{"formula": "BHf3Ni2Rh3", "sg": "P-62m, No. 189", "xc": "r2SCAN+rVV10", "DOS within ~0.4 eV of E_F [states/eV per atom]": 0.405}